Simulation summary

* Ge1 Ni1 Pt1 Si1 [Pmc2$_{1}$, no. 26], (0 1 0) surface plane, 17.7-Å-thick slab: DFT-PBEsol surface energy 2.0 J/m2
* Co1 Pt3 Si4 [Pm, no. 6]: DFT-PBEsol density of states within about 0.4 eV of the Fermi level 0.253 states/eV per atom